Simulation summary

At the r²SCAN+rVV10 level, yttrium tin sulfide (Y5SnS5) (C2/m) shows a ΔH_f of -2.1 eV atom⁻¹.

At the r²SCAN+rVV10 level, CsCu2AtCl2 (P21/m) shows a ΔH_f of -1.0 eV atom⁻¹.

At the DFT (r2SCAN) level, BaFe2GeN2 (P21/m) shows a ΔH_f of -0.3 eV atom⁻¹.

At the r²SCAN+rVV10 level, Np(HF2)F4 (C2/m) shows a ΔH_f of -3.1 eV atom⁻¹.

At the DFT (r2SCAN) level, the Ni-Zn-In compound Ni14ZnIn (Amm2) shows a ΔH_f of 0.0 eV atom⁻¹.

According to DFT (r2SCAN), CsVO2(SO4) (Pbcm) has a ΔH_f of -2.1 eV atom⁻¹.

At the DFT (r2SCAN) level, PdSeS (C2/m) shows a ΔH_f of -0.3 eV atom⁻¹.

At the r²SCAN+rVV10 level, TlSe3 (Aea2) shows a ΔH_f of -0.1 eV atom⁻¹.

According to DFT (r2SCAN), tungsten cobalt carbide (W6Co6C) (Fd-3m) has a ΔH_f of 0.0 eV atom⁻¹.

At the DFT (r2SCAN) level, thulium tungsten carbide (TmWC2) (Pnma) shows a ΔH_f of -0.5 eV atom⁻¹.

At the DFT (r2SCAN) level, Sc10Ge3As3 (P-62m) shows a ΔH_f of -1.1 eV atom⁻¹.

According to DFT (r2SCAN), CuAl3As2Se2 (P-4m2) has a ΔH_f of -0.7 eV atom⁻¹.